Computed values

Crystal, Space group, Theory, Remark, ΔH_f [eV atom⁻¹]
CdSbGaS4, I-4, PET-OMAD-S (machine-learned potential), -, -0.4
Hf2Ge2SeS, P4mm, rSCAN, doubtful: it includes the strain energy of another functional's geometry, -1.1
Pb₄SSeTe₂, "Pm, #6", rVV10, -, -0.5
Pd₃AuInSn intermetallic, "P3m1, #156", RPBE, -, -0.4
TiYSc2O6, R32, SCAN, doubtful: it includes the strain energy of another functional's geometry, -3.5
WMoGeSi₃, "Amm2, #38", MS2, doubtful: it includes the strain energy of another functional's geometry, -0.2
HfTaTi2Si4, Pmmm, GGA-PBEsol, -, -0.5
mercury zinc telluride HgZn₂Te₃, "P6₃mc, #186", PBE+D3(BJ), -, -0.3
Cd₄CBr₄, "I4/mmm, #139", GGA-PBE, -, -0.1
ilmenite-type zinc tin trioxide, -, GGA-PBEsol, -, -1.6
AlB₂P₃, "Cmcm, #63", DFT-LDA, -, 0.1
Mo2VReS8, Pmm2, PBE+D3(BJ), -, -0.9